Computed values

PBEsol gives randomly distributed Nb vacancies in Al3Nb in I4/mmm (D0₂₂-type, defect concentration 48% on the niobium sublattice, 12.0 per 100 sites overall) (remark: a cell changed shape, which a film might not allow) a shortest Nb–Nb distance of 3.55 Å, a minimum Nb–Al nearest-neighbor distance of 2.64 Å and a shortest Al–Al distance of 2.50 Å.